Computed values

crystal	space group	case	theory	remark	result	lab value
tetragonal ordered Sc$_{0.5}$In$_{0.5}$N	No. 115	biaxial ε$_{∥}$ = +0.5%, (001) plane	PET-MAD-S 1.6 (machine-learned potential)	-	volume per atom 15.2 Å^3/atom	-
rock-salt CaS	No. 225	uniaxial strain ∥ [001]: +2%	PBE0@PBE	-	computed direct gap E$_{g}$,dir 5.101 eV	unstrained CaS (Fm-3m): smallest direct gap 5.3 eV
trigonal NiRu$_{2}$Al$_{3}$	No. 164	-	PET-OMAD-S (machine-learned potential)	-	volume per atom 12.6 Å^3/atom	-
tetragonal Al$_{3}$Ag	No. 123	keeping the Ru$_{3}$Ag lattice	r²SCAN	-	computed band gap 0.00 eV	-
Mg2ZnO3	I4/mmm	+0.75% biaxial strain in the (001) plane	PBE+D3(BJ)	-	computed direct gap E$_{g}$,dir 3.288 eV	-
cubic ZrIr$_{3}$	No. 221	keeping the TiIr$_{3}$ lattice	WC	-	density of states N(E) averaged over approximately E$_{F}$ ± 0.2 eV 0.599 states/eV per atom; Fermi velocity averaged over the Fermi surface 5.852 10⁵ m/s	-
B2NP	Cm	-0.75% uniaxial strain along [010]	r2SCAN+D3(BJ)	-	a-axis lattice constant 5.747 Å; length of lattice vector b 2.737 Å; cell length c 4.955 Å; crystal density 2.897 g cm⁻³; nearest-neighbor distance averaged over all atoms 1.607 Å; shortest bond length from N to its first coordination sphere 1.506 Å	-
rock-salt HfC	No. 225	uniaxial strain ∥ [001]: +3%	GGA-PBEsol	without LO-TO splitting	ω$_{max}$(Γ) 465 1/cm	-
GeSSe	P3m1	-0.5% uniaxial strain along [0001]	r2SCAN+D3(BJ)	-	mean transverse normal strain 0.038 %	-
zinc-blende GaSb	-	-	GGA-PBEsol	-	volume per atom 28.6 Å^3/atom	-
W2IrPt	Pmm2	-	r²SCAN	without LO-TO splitting	ω$_{max}$(Γ) 190 1/cm	-
tetragonal ordered Cs$_{0.5}$K$_{0.5}$HF$_{2}$	No. 97	-	GGA-PBEsol	-	mean high-frequency relative permittivity 2.040; orientationally averaged refractive index in the long-wavelength limit 1.428; optical birefringence (extraordinary minus ordinary) -0.012	-